First-principles data

| crystal | symmetry | case | theory | calculated optical absorption edge minus bandgap [eV] | refractive index at 589 nm | birefringence (λ = 589 nm) |
|---|---|---|---|---|---|---|
| LiInSnP2S | Pca21 | gap: HSE06, wavelength: 589, thickness: 500 | an independent-particle absorption spectrum (r²SCAN, shifted to HSE06's gap) | 0.08 | 3.06 | 0.064 |